According to MACE-MPA-0 (machine-learned potential), CsICl2 in R-3m, No. 166 (+4.5% [0001]/[1-100] shear strain) has an energy relative to the unstrained cell of 0.926 meV/atom and a shear stress of 0.165 GPa.